{"formula": "Zr2TaRu6In3", "sg": "Cmmm", "xc": "MACE-MPA-0 (machine-learned potential)", "v_t (polycrystal) [km s⁻¹]": 2.856, "elastic-constant Debye temperature T_D [K]": 369.4}
{"formula": "Al2PNbO8", "sg": "No. 65", "xc": "PBEsol", "v_t (polycrystal) [km s⁻¹]": 5.539, "elastic-constant Debye temperature T_D [K]": 875.4}
{"formula": "In4S4TeSe", "sg": "No. 44", "xc": "PBEsol", "v_t (polycrystal) [km s⁻¹]": 1.580, "elastic-constant Debye temperature T_D [K]": 166.4}
{"formula": "CuAlW2O8", "sg": "No. 15", "xc": "PBEsol", "v_t (polycrystal) [km s⁻¹]": 3.064, "elastic-constant Debye temperature T_D [K]": 468.5}
{"formula": "MgZnZr2Rh2", "sg": "No. 74", "xc": "MACE-MPA-0 (machine-learned potential)", "v_t (polycrystal) [km s⁻¹]": 2.509, "elastic-constant Debye temperature T_D [K]": 322.2}
{"formula": "KMnF2Cl2", "sg": "No. 123", "xc": "PBEsol", "v_t (polycrystal) [km s⁻¹]": 2.979, "elastic-constant Debye temperature T_D [K]": 366.2}
{"formula": "W3V", "sg": "Cmmm", "xc": "PBEsol", "v_t (polycrystal) [km s⁻¹]": 2.780, "elastic-constant Debye temperature T_D [K]": 374.8}
{"formula": "Ru3Ti2Al", "sg": "No. 164", "xc": "PET-OMAD-S (machine-learned potential)", "v_t (polycrystal) [km s⁻¹]": 3.494, "elastic-constant Debye temperature T_D [K]": 483.9}
{"formula": "ordered Mg0.5Cd0.5As2", "sg": "No. 22", "xc": "r2SCAN", "v_t (polycrystal) [km s⁻¹]": 2.068, "elastic-constant Debye temperature T_D [K]": 235.7}
{"formula": "Ca2MgSbAs", "sg": "No. 36", "xc": "PBEsol", "v_t (polycrystal) [km s⁻¹]": 2.755, "elastic-constant Debye temperature T_D [K]": 304.9}
{"formula": "Tl2AsPF8", "sg": "No. 5", "xc": "PBEsol", "v_t (polycrystal) [km s⁻¹]": 0.856, "elastic-constant Debye temperature T_D [K]": 108.6}
{"formula": "In3Ga3Sb2As4", "sg": "No. 8", "xc": "PET-MAD-S 1.6 (machine-learned potential)", "v_t (polycrystal) [km s⁻¹]": 2.281, "elastic-constant Debye temperature T_D [K]": 250.4}
{"formula": "MgHg2ZnTe3S", "sg": "No. 8", "xc": "PBEsol", "v_t (polycrystal) [km s⁻¹]": 1.583, "elastic-constant Debye temperature T_D [K]": 170.9}
{"formula": "Pb2CdO2I2", "sg": "No. 12", "xc": "LDA", "v_t (polycrystal) [km s⁻¹]": 1.480, "elastic-constant Debye temperature T_D [K]": 170.0}
{"formula": "zircon ScVO4", "xc": "PBEsol", "v_t (polycrystal) [km s⁻¹]": 3.522, "elastic-constant Debye temperature T_D [K]": 521.2}
{"formula": "ScInF4", "sg": "C2/c", "xc": "PBEsol", "v_t (polycrystal) [km s⁻¹]": 2.184, "elastic-constant Debye temperature T_D [K]": 283.4}
{"formula": "Fe2CoNi5", "sg": "No. 10", "xc": "PET-OMat-S (machine-learned potential)", "v_t (polycrystal) [km s⁻¹]": 3.200, "elastic-constant Debye temperature T_D [K]": 477.7}
{"formula": "BeMgCd2Te4", "sg": "No. 111", "xc": "SevenNet-l3i5 (machine-learned potential)", "v_t (polycrystal) [km s⁻¹]": 1.727, "elastic-constant Debye temperature T_D [K]": 181.0}
{"formula": "TlAlPAs", "sg": "Cc", "xc": "PBEsol", "v_t (polycrystal) [km s⁻¹]": 2.393, "elastic-constant Debye temperature T_D [K]": 272.7}
{"formula": "Fr6H2BrCl3", "sg": "Cm", "xc": "PBEsol", "v_t (polycrystal) [km s⁻¹]": 1.065, "elastic-constant Debye temperature T_D [K]": 102.5}
{"formula": "CaTlInBr4", "sg": "No. 8", "xc": "SevenNet-l3i5 (machine-learned potential)", "v_t (polycrystal) [km s⁻¹]": 1.017, "elastic-constant Debye temperature T_D [K]": 101.1}
{"formula": "Sc2SnSe3S", "sg": "No. 8", "xc": "PBEsol", "v_t (polycrystal) [km s⁻¹]": 2.328, "elastic-constant Debye temperature T_D [K]": 264.0}
{"formula": "ordered Al2Te0.5S2.5", "sg": "No. 1", "xc": "PBEsol", "v_t (polycrystal) [km s⁻¹]": 2.789, "elastic-constant Debye temperature T_D [K]": 325.4}
{"formula": "Ti8Pb3Ge", "sg": "No. 44", "xc": "MACE-MPA-0 (machine-learned potential)", "v_t (polycrystal) [km s⁻¹]": 2.424, "elastic-constant Debye temperature T_D [K]": 307.3}
{"formula": "KAuSe", "sg": "No. 62", "xc": "PBEsol", "v_t (polycrystal) [km s⁻¹]": 0.924, "elastic-constant Debye temperature T_D [K]": 96.12}
{"formula": "LaY2InN", "sg": "No. 123", "xc": "PBEsol", "v_t (polycrystal) [km s⁻¹]": 3.004, "elastic-constant Debye temperature T_D [K]": 347.3}
{"formula": "ordered Ta1.5Nb2.5Pt", "sg": "No. 38", "xc": "PET-MAD-S 1.6 (machine-learned potential)", "v_t (polycrystal) [km s⁻¹]": 2.008, "elastic-constant Debye temperature T_D [K]": 259.0}
{"formula": "MgCdSeS", "sg": "No. 109", "xc": "PET-OMAD-S (machine-learned potential)", "v_t (polycrystal) [km s⁻¹]": 2.710, "elastic-constant Debye temperature T_D [K]": 330.8}
{"formula": "CaLaAuCu", "sg": "No. 38", "xc": "PBEsol", "v_t (polycrystal) [km s⁻¹]": 1.655, "elastic-constant Debye temperature T_D [K]": 190.3}
{"formula": "Al2GaPO7", "sg": "No. 8", "xc": "PBEsol", "v_t (polycrystal) [km s⁻¹]": 4.452, "elastic-constant Debye temperature T_D [K]": 676.9}
{"formula": "Zn3HgS2Se2", "sg": "No. 5", "xc": "MACE-MPA-0 (machine-learned potential)", "v_t (polycrystal) [km s⁻¹]": 2.089, "elastic-constant Debye temperature T_D [K]": 243.2}
{"formula": "Sr2CdSe3", "sg": "No. 71", "xc": "PBEsol", "v_t (polycrystal) [km s⁻¹]": 2.093, "elastic-constant Debye temperature T_D [K]": 231.2}